## Y2Al3B3N8 (space group No. 6)
r2SCAN results
remark: doubtful
electron band mass: 0.45 m0